formula	case	method	Ti 3d character of the excess-electron orbital in the fragmented anion [%]	F 2p character of the excess-electron orbital in the fragmented anion [%]	fraction of the fragmented anion's excess-electron orbital lying outside the occupied free-atom shells [%]	√⟨r²⟩ for the orbital holding the added electron in the fragmented anion [Å]
gaseous TiF4(NCMe)	name: (acetonitrile)tetrafluorotitanium	ωB97M-V//ωB97X-D3(BJ)	73	14	10	1.1